Relaxed structures from a DFT study of interstitial Cl in In3AlAs4 (P-43m)

They can include metastable forms and reference structures, such as a clean host or a free molecule. Learned potentials proposed many of the starting structures, and made any amorphous part.

A periodic cell (Al6As24ClIn18, charge -1), relaxed in r2SCAN+rVV10 with forces of up to 0.21 eV/Å left:
49
Lattice="-5.9727 -5.9727 5.9727 -5.9727 5.9727 5.9727 -5.9727 0 -11.9455" pbc="T T T"
As -7.395 1.512 -7.598
Al -5.906 0.204 -6.158
In -8.969 2.955 -6.031
In -8.886 -2.82 -5.909
Cl -11.249 -4.895 -5.218
As -7.248 -1.13 -4.695
As -13.332 -1.47 -4.57
As -10.533 1.416 -4.585
As -9.275 -3.438 -3.421
In -3.224 -0.07 -3.187
In -6.3 -2.939 -2.977
In -8.964 -0.023 -3.027
In -12.003 2.958 -3.049
In -6.025 3 -3.022
In -11.774 -2.827 -2.941
In -14.884 -0.06 -2.948
As -4.688 -1.454 -1.493
As -7.447 1.447 -1.455
As -10.559 4.572 -1.538
As -13.437 1.478 -1.389
As -10.553 -1.185 -1.264
In -8.884 -2.915 -0.125
In -9.069 2.968 -0.058
Al -6.002 0.022 -0.035
Al -12.002 0.156 0.12
As -10.521 -4.392 1.288
As -13.443 -1.4 1.402
As -7.4 -1.395 1.424
As -4.54 1.393 1.372
As -7.487 4.434 1.433
As -10.617 1.559 1.545
In -3.012 -0.05 2.93
In -6.05 2.838 2.913
In -6.024 -3.041 2.967
In -9.052 -0.021 2.951
In -14.839 0.048 3.077
As -7.622 -4.652 4.301
As -4.598 4.396 4.407
As -4.582 -1.461 4.53
As -7.484 1.371 4.525
As -10.514 -1.5 4.558
As -13.21 1.287 4.774
Al -6.367 5.621 5.577
In -8.911 -3.061 5.934
Al -6.003 -0.002 5.94
In -9.153 2.88 5.883
Al -11.875 -0.161 6.128
As -7.576 4.379 7.311
As -10.508 1.335 7.481

A periodic cell (Al6As24ClIn18, charge -1), relaxed in r2SCAN+rVV10 with forces of up to 0.17 eV/Å left:
49
Lattice="-5.9727 -5.9727 5.9727 -5.9727 5.9727 5.9727 -5.9727 0 -11.9455" pbc="T T T"
As -7.405 1.503 -7.594
Al -5.915 0.194 -6.159
In -8.966 2.953 -6.026
In -8.879 -2.824 -5.904
Cl -11.306 -4.779 -5.287
As -7.241 -1.144 -4.68
As -13.334 -1.471 -4.565
As -10.531 1.411 -4.583
As -9.293 -3.449 -3.419
In -3.244 -0.078 -3.208
In -6.284 -2.953 -2.964
In -14.887 -0.057 -2.953
In -8.965 -0.031 -3.027
In -11.998 2.95 -3.042
In -6.02 2.998 -3.018
In -11.785 -2.83 -2.926
As -4.682 -1.456 -1.486
As -7.443 1.44 -1.458
As -10.557 4.563 -1.531
As -13.437 1.473 -1.387
As -10.553 -1.186 -1.261
In -8.881 -2.922 -0.134
In -9.056 2.964 -0.054
Al -6.001 0.022 -0.032
Al -12 0.155 0.123
As -10.531 -4.391 1.275
As -13.438 -1.403 1.405
As -7.396 -1.403 1.42
As -4.542 1.4 1.375
As -7.479 4.435 1.436
As -10.608 1.556 1.545
In -3.022 -0.052 2.927
In -9.044 -0.026 2.949
In -6.043 2.848 2.929
In -6.028 -3.046 2.974
In -14.853 0.039 3.066
As -7.646 -4.663 4.279
As -4.592 4.41 4.424
As -4.579 -1.466 4.532
As -7.479 1.368 4.527
As -10.509 -1.5 4.559
As -13.216 1.273 4.767
Al -6.367 5.644 5.575
In -8.904 -3.065 5.931
Al -6 -0.008 5.943
In -9.13 2.89 5.89
Al -11.869 -0.159 6.127
As -7.555 4.394 7.32
As -10.504 1.346 7.478
